Computed values

Compound & Symmetry & System & Method & Result \\
\hline
AlCoCuMn & F-43m, No. 216 & - & PBEsol+DMFT & maximum long-time d-shell magnetic moment in the paramagnetic phase 3.194 μ_B; maximum instantaneous local moment of a d shell 3.414 μ_B \\
TaMoGe2Si2 & Amm2 & - & PBEsol+DMFT & maximum long-time d-shell magnetic moment in the paramagnetic phase 0.105 μ_B; maximum instantaneous local moment of a d shell 1.728 μ_B; mass enhancement m*/m 1.046 \\
B2 MnPd & Pm-3m & Ag substituting for Pd, 1 in 16 & PBEsol+DMFT & maximum long-time d-shell magnetic moment in the paramagnetic phase 3.907 μ_B; maximum instantaneous local moment of a d shell 3.991 μ_B \\
MnPd8V2 & - & (100) surface slab, about 13 Å thick (on the ordered crystal's own axes) & PBEsol+DMFT & maximum long-time d-shell magnetic moment in the paramagnetic phase 4.001 μ_B; maximum instantaneous local moment of a d shell 4.084 μ_B \\
GaNi2Si & P4/mmm, No. 123 & - & PBEsol+DMFT & maximum long-time d-shell magnetic moment in the paramagnetic phase 0.000 μ_B; maximum instantaneous local moment of a d shell 0.947 μ_B \\
Cu3Ni & P-6m2, No. 187 & - & PBEsol+DMFT & maximum long-time d-shell magnetic moment in the paramagnetic phase 0.184 μ_B; maximum instantaneous local moment of a d shell 0.997 μ_B; mass enhancement m*/m 1.577 \\
Au2NiZn2 & C2/m, No. 12 & (001) surface, 5.3 Å film & PBEsol+DMFT & maximum long-time d-shell magnetic moment in the paramagnetic phase 0.095 μ_B; maximum instantaneous local moment of a d shell 0.925 μ_B; mass enhancement m*/m 1.249 \\
N4NbTa2V & Pmm2, No. 25 & neutral Va_Nb center, 32-atom cell & PBEsol+DMFT & maximum long-time d-shell magnetic moment in the paramagnetic phase 0.337 μ_B; maximum instantaneous local moment of a d shell 1.720 μ_B \\
AgMnBr3 & C2/m & Hg substituting for Ag, 25% Hg & PBEsol+DMFT & maximum long-time d-shell magnetic moment in the paramagnetic phase 4.863 μ_B; maximum instantaneous local moment of a d shell 4.876 μ_B \\
FeH6MgRb2 & P-3m1, No. 164 & neutral v_H center, 60-atom cell & PBEsol+DMFT & maximum long-time d-shell magnetic moment in the paramagnetic phase 1.242 μ_B; maximum instantaneous local moment of a d shell 1.722 μ_B \\
CuTe8V4 & F-43m, No. 216 & - & PBEsol+DMFT & maximum long-time d-shell magnetic moment in the paramagnetic phase 1.556 μ_B; maximum instantaneous local moment of a d shell 2.353 μ_B; mass enhancement m*/m 2.996 \\
Cu3LiMnSe4 & P-43m, No. 215 & neutral Cu_Mn center, 36-atom cell & PBEsol+DMFT & maximum long-time d-shell magnetic moment in the paramagnetic phase 3.755 μ_B; maximum instantaneous local moment of a d shell 3.890 μ_B \\
ZrTiB4 & P6/mmm & - & PBEsol+DMFT & maximum long-time d-shell magnetic moment in the paramagnetic phase 0.041 μ_B; maximum instantaneous local moment of a d shell 1.546 μ_B; mass enhancement m*/m 1.053 \\
MoMn2Al & P4/mmm & - & PBEsol+DMFT & maximum long-time d-shell magnetic moment in the paramagnetic phase 0.537 μ_B; maximum instantaneous local moment of a d shell 2.005 μ_B; mass enhancement m*/m 1.598 \\
CuInPd2Sc4 & R-3m, No. 166 & neutral Sc_Cu center, 32-atom cell & PBEsol+DMFT & maximum long-time d-shell magnetic moment in the paramagnetic phase 0.022 μ_B; maximum instantaneous local moment of a d shell 0.776 μ_B \\
CoGaIrV & F-43m, No. 216 & neutral Va_V center, 32-atom cell & PBEsol+DMFT & maximum long-time d-shell magnetic moment in the paramagnetic phase 1.145 μ_B; maximum instantaneous local moment of a d shell 1.804 μ_B \\